[LDA] (11-20) InAl3P3Sb surface (R3m), 8.1 Å thick layer: calculated VBM–CBM gap = 1.0 eV
[HISS] In2Al3Sb5 (I-4m2): calculated VBM–CBM gap = 1.7 eV
[r2SCAN+D3(BJ)-ATM] Cs2KLi3Se3O12 (Imm2): calculated VBM–CBM gap = 4.9 eV
[r2SCAN] Hf2Mn3Ge4 (Fmmm): calculated VBM–CBM gap = 0.0 eV